First-principles data

| Formula | Space group | Case | Theory | Remark | Result |
|---|---|---|---|---|---|
| C14H11LiO4 | P-1, No. 2 | V_{C} defect, 2i site at (0.01, 0.29, 0.78) | DD-RSH-CAM | further charges may be stable | (+/0) charge transition level above the VBM 0.79 eV; (+/0) charge transition level below the CBM 5.35 eV |
| magnesium metaphosphate (MgP2O6) | C2/c, No. 15 | Li_{Mg} defect, 4c position, (x, y, z) = (0.25, 0.25, 0) | r2SCAN with HSE06 band edges | further charges may be stable | ZPL position for electron capture by a center of charge 0 5.69 eV; Franck–Condon relaxation energy on electron trapping by the 0 charge state 1.53 eV; mean phonon energy ħω for electron capture at q = 0 104 meV; Huang–Rhys factor (lower bound) for electron capture in the 0 charge state 14.6; classical nonradiative multiphonon (NMP) barrier for electron capture in charge state 0 2.83 eV; free-to-bound emission peak (radiative electron capture, initial q = 0) 4.16 eV |
| Er3CuSnS7 | P63 | Sn on Er's site | r2SCAN with HSE06 band edges | 4f levels left out | (+/0) charge transition level above the VBM 0.75 eV; (+/0) charge transition level below the CBM 1.73 eV; (0/-) charge transition level above the VBM 0.80 eV; (0/-) charge transition level below the CBM 1.69 eV |
| BaGe2 | Pnma | (100) surface, ending in Ba over Ge, from the bulk band edges | DFT-HSE06 | - | IP 2.91 eV |
| lutetium disilicate (Lu2Si2O7) | C2/m, No. 12 | (110) slab, terminated by 2 O, with Lu beneath, from the bulk band edges | DFT-r2SCAN | - | E_vac − E_CBM 2.06 eV |
| Ba2SeS | R-3m | Se vacancy, in the growth that favours it most | r2SCAN+rVV10 with HSE06 band edges | further charges may be stable | formation energy at the VBM for charge state +2 -4.16 eV; formation energy at the VBM for charge state +1 -2.51 eV; formation energy at the VBM for charge state 0 0.36 eV |
| Ba3Sb2O (010) surface | Pbam, No. 55 | Ba-terminated, with O beneath | r2SCAN+rVV10 | - | outward displacement of the outermost Ba atoms relative to the slab centre -0.11 Å |
| SrMgSi | Pnma, No. 62 | B_{Si} defect | r2SCAN with HSE06 band edges | - | (0/-) charge transition level above the VBM 0.01 eV; (0/-) charge transition level below the CBM 0.35 eV |